First-principles data

Pt2Ta (#71), V_Pt^×, 27-atom supercell by HSE06 => density of states within about 0.4 eV of the Fermi level 0.434 states/eV per atom
NiHfGe (#216) by r2SCAN => energy of formation -0.80 eV/atom
AgMgBa (#62), (001) face, film 9.0 angstroms in thickness by MACE-MPA-0 (machine-learned potential) => surface energy 0.41 J/m2
AgAlO2 (Pna21), Co substituting for Ag, 1 in 8 by r2SCAN+rVV10 (remark: doubtful: the moment doesn't fit the electron count, so bands are partly filled on this k-mesh) => computed widest gap near the Fermi level 0.897 eV, computed gap between filled and empty levels 0.000 eV; vs experiment: undoped AgAlO2 (orthorhombic β, Pna21): band gap = 2.95 eV
ordered GaAs0.5Sb0.5 (#4), V_Ga^× (next to 3 As, 2 Ga and 1 Sb), 32-atom simulation cell, with respect to the elemental phases by r2SCAN => defect formation energy 0.21 eV
Pd12Y3La (#123), Pd_i^×, 32-atom supercell by r2SCAN+SOC => density of states within about 0.4 eV of the Fermi level 0.380 states/eV per atom
In3Ir2Ti3 (#189), Nb_Ti, 1-in-9 replacement by HSE06 => density of states within about 0.4 eV of the Fermi level 0.304 states/eV per atom
NbLiTe2 (#194), Ti_Nb, 1-in-8 replacement by PBEsol (remark: doubtful) => net spin moment of the cell 0.178 μB, largest spin moment on one atom 0.046 μB